r2SCAN-D4//ωB97X-D3(BJ) run on gaseous CoCl2(NH2), name: amidodichlorocobalt (remark: the triplet is spin-contaminated, so the true gap may differ much) finished: triplet–quintet electronic energy gap, E(triplet) − E(quintet) = 0.60 eV
LAK on r2SCAN geometries run on a-InGaZnO₄, O atom (bonded to 1 In, 1 Ga and 2 Zn at 1.86 to 2.23 Å), defect-free, quenched sample 5 (remark: such values missed their lab check; a learned potential made the glass) finished: C_Q(¹⁷O) = -1.86 MHz
PBEsol on r2SCAN+rVV10 geometries run on freestanding (001)-oriented ZrO₂ thin film 6 cation layers thick, cut from the ferroelectric orthorhombic Pca2_1 phase, polar axis c, with 2 H2O taken up on each face per 27 Å² cell, faces named by its polarization as cut (remark: not checked against measurements; the film left that phase as it relaxed, and what it became depends on the search) finished: surface excess energy per unit area relative to the parent crystal and gaseous H₂O at 0 K, averaged over both sides = -0.257 J m-2, E − E_ref (ref.: bulk monoclinic P21/c with isolated H₂O at 0 K) = -19.1 meV per cation
B2GP-PLYP-D3(BJ)//ωB97X-D3(BJ) run on gas-phase electron-impact dissociative ionization e + NiBr(NH₂) → NiBr⁺ + NH₂ + 2e (remark: not checked against measurements; a ground state's spin is unsure) finished: thermochemical reaction threshold ΔE(0 K) = 12.05 eV